{"compound": "tetragonal ScZr₂MgN", "space_group": "P4/mmm, #123", "system": "(001)-plane biaxial strain: +1.6%", "method": "PBEsol", "average DOS within approximately ±0.2 eV of the Fermi level [states/eV per atom]": 0.492, "strain energy per atom [meV per atom]": 7.968, "mean in-plane stress σ_∥ (positive = tensile) [GPa]": 4.287}
{"compound": "monoclinic lanthanum orthoniobate", "space_group": "C2/m, #12", "method": "PBEsol", "lowest zone-center optical phonon frequency (negative if imaginary) [1/cm]": -120.1, "average high-frequency dielectric constant": 4.490, "n_∞ (orientational average)": 2.119, "measured": "LaNbO4 (fergusonite, C2/c): refractive index = 2.077 (single crystal, least principal value)"}
{"compound": "orthorhombic LaMoN₃", "space_group": "Pmc2₁, #26", "system": "-0.8% uniaxial deformation along [010]", "method": "PBEsol", "remark": "without LO-TO splitting", "maximum zone-center phonon frequency (no LO-TO splitting) [1/cm]": 918}
{"compound": "NaIF2", "space_group": "P63/mmc", "method": "LDA", "lowest zone-center optical phonon frequency (negative if imaginary) [1/cm]": -86.63}
{"compound": "tetragonal CsRb₄AgO₂Te", "space_group": "P4/mmm, #123", "method": "r2SCAN+D4", "remark": "doubtful", "reciprocal of the direction-averaged inverse hole effective mass [m0]": 2.228}
{"compound": "Ta3C2P", "space_group": "P63/mmc", "system": "on the lattice of Zr3C2P", "method": "N12", "average DOS within approximately ±0.4 eV of the Fermi level [states/eV per atom]": 0.480}
{"compound": "cubic PdAuIn₂", "space_group": "Fm3̄m, #225", "method": "PBEsol", "average DOS within approximately ±0.2 eV of the Fermi level [states/eV per atom]": 0.251, "mean Fermi velocity ⟨v_F⟩ [10⁵ m/s]": 11.29, "unscreened plasma energy averaged over polarisation directions [eV]": 6.890, "⟨ρλ⟩ (orientational average) [10⁻¹⁶ Ω m²]": 12.15}
{"compound": "orthorhombic CaCuZn", "space_group": "Imma, #74", "method": "PET-OMAD-S (machine-learned potential)", "bulk modulus B [GPa]": 58}